DFT results

[r²SCAN] InAl₃P₂As₂ (P-4m2, no. 115), +2% strain along [110], no Poisson relaxation: calculated band gap = 1.6 eV
[HSE] La2Pd2Si (Immm): calculated band gap = 0.0 eV